Sn4GeC3 [P-43m] by AM05 (remark: doubtful: it includes the strain energy of another functional's geometry) -> energy of mixing from SnC and SnGe in the F-43m structure 218.3 meV/atom